First-principles data

bare rutile TiO2(110), reaction HfCl4 → HfCl3* + Cl* (dissociative adsorption), 1.15 nm² cell by r2SCAN+rVV10 (remark: sensitive to the slab's thickness) → d(Hf–O) at the TS (bond formed) 1.93 angstrom, d(Cl–Ti) at the TS (bond formed) 2.28 angstrom, d(Hf–Cl) at the TS (bond cleaved) 3.37 angstrom, lower bound on the TS imaginary frequency 24 cm-1